Computed values

Task: estimate the GGA-PBEsol result for ZnSc2CSn [P4/mmm].
Answer: elastic constant C33 190.3 GPa, elastic constant C44 80.50 GPa, Poisson's ratio (Hill average) 0.217, longitudinal speed of sound in a polycrystal 6.080 km/s, transverse speed of sound in a polycrystal 3.655 km/s and elastic Debye temperature 470.5 K

Task: estimate the HSE result for Ti2Si [I4/mcm].
Answer: elastic constant C33 336.4 GPa, elastic constant C44 121.3 GPa, Poisson's ratio (Hill average) 0.216, longitudinal speed of sound in a polycrystal 8.235 km/s, transverse speed of sound in a polycrystal 4.956 km/s and elastic Debye temperature 657.9 K

Task: estimate the WC result for YHfSb [P4/nmm].
Answer: elastic constant C33 170.4 GPa, elastic constant C44 43.65 GPa, Poisson's ratio (Hill average) 0.300, longitudinal speed of sound in a polycrystal 4.165 km/s, transverse speed of sound in a polycrystal 2.224 km/s and elastic Debye temperature 255.2 K

Task: estimate the GGA-PBEsol result for InGa2Al3N6 [P3m1].
Answer: elastic constant C33 366.3 GPa, elastic constant C44 81.11 GPa, Poisson's ratio (Hill average) 0.274, Vickers hardness (empirical estimate) 14.72 GPa, longitudinal speed of sound in a polycrystal 7.892 km/s and transverse speed of sound in a polycrystal 4.407 km/s

Q: What does HSE give for Zr4W [I4/m]?
A: The elastic constant C33 is 210.2 GPa, the elastic constant C44 is 43.58 GPa, the Poisson's ratio (Hill average) is 0.331, the longitudinal speed of sound in a polycrystal is 4.190 km/s, the transverse speed of sound in a polycrystal is 2.107 km/s and the elastic Debye temperature is 252.0 K.

Q: What does optB88-vdW give for 1T-HfSe2 [P-3m1]?
A: The elastic constant C33 is 37.81 GPa, the elastic constant C44 is 9.80 GPa and the Poisson's ratio (Hill average) is 0.232.

Q: What does HSE give for Ca2Ti2O5 [P4/mmm]?
A: The elastic constant C33 is 188.8 GPa, the elastic constant C44 is 42.53 GPa, the Poisson's ratio (Hill average) is 0.303, the longitudinal speed of sound in a polycrystal is 8.024 km/s, the transverse speed of sound in a polycrystal is 4.269 km/s and the elastic Debye temperature is 619.5 K.

Q: What does DFT-LDA give for MoNi3Cu4 [P-4m2]?
A: The elastic constant C33 is 264.1 GPa, the elastic constant C44 is 102.8 GPa, the largest spin moment on one atom is 0.000 μB, the Poisson's ratio (Hill average) is 0.377, the longitudinal speed of sound in a polycrystal is 5.569 km/s and the transverse speed of sound in a polycrystal is 2.475 km/s.

Q: What does HSE give for TaCoGe2 [P4/nmm]?
A: The elastic constant C33 is 291.7 GPa, the elastic constant C44 is 136.6 GPa, the Poisson's ratio (Hill average) is 0.240, the longitudinal speed of sound in a polycrystal is 5.565 km/s, the transverse speed of sound in a polycrystal is 3.255 km/s and the elastic Debye temperature is 441.3 K.

Task: estimate the r²SCAN result for Y6Ir4AgAu [I4/mmm] (using the Y6Cu4AgAu cell parameters).
Answer: elastic constant C33 133.3 GPa, elastic constant C44 39.70 GPa, Poisson's ratio (Hill average) 0.340, longitudinal speed of sound in a polycrystal 3.770 km/s, transverse speed of sound in a polycrystal 1.857 km/s and elastic Debye temperature 222.7 K

Task: estimate the r²SCAN result for Ba2Au3Al4As [P-4m2].
Answer: elastic constant C33 98.47 GPa, elastic constant C44 31.59 GPa, Poisson's ratio (Hill average) 0.320, longitudinal speed of sound in a polycrystal 3.768 km/s, transverse speed of sound in a polycrystal 1.938 km/s and elastic Debye temperature 228.1 K

Q: What does GGA-PBEsol give for Ba2Ag4InSn3 [P-4m2]?
A: The elastic constant C33 is 86.69 GPa, the elastic constant C44 is 12.11 GPa, the Poisson's ratio (Hill average) is 0.362, the longitudinal speed of sound in a polycrystal is 3.269 km/s, the transverse speed of sound in a polycrystal is 1.522 km/s and the elastic Debye temperature is 172.8 K.

Q: What does HSE06+D3 give for AlPSiS [P3m1]?
A: The elastic constant C33 is 24.55 GPa, the elastic constant C44 is 4.18 GPa and the Poisson's ratio (Hill average) is 0.253.

Task: estimate the GGA-PBEsol result for BaAgTeF [P4/nmm] (on the lattice of EuAgTeF).
Answer: elastic constant C33 84.85 GPa, elastic constant C44 42.10 GPa, Poisson's ratio (Hill average) 0.344, longitudinal speed of sound in a polycrystal 4.084 km/s, transverse speed of sound in a polycrystal 1.993 km/s and elastic Debye temperature 241.5 K

Q: What does GGA-PBEsol give for Ca7Bi3O2 [I4/mmm] (using the Sr7Bi3O2 cell parameters)?
A: The elastic constant C33 is 22.04 GPa, the elastic constant C44 is 15.43 GPa, the Poisson's ratio (Hill average) is 0.200, the longitudinal speed of sound in a polycrystal is 2.851 km/s, the transverse speed of sound in a polycrystal is 1.745 km/s and the elastic Debye temperature is 185.8 K.

Task: estimate the GGA-PBEsol result for VCo3B2 [P6/mmm].
Answer: elastic constant C33 437.1 GPa, elastic constant C44 200.7 GPa, Poisson's ratio (Hill average) 0.264, longitudinal speed of sound in a polycrystal 8.109 km/s, transverse speed of sound in a polycrystal 4.590 km/s and elastic Debye temperature 724.0 K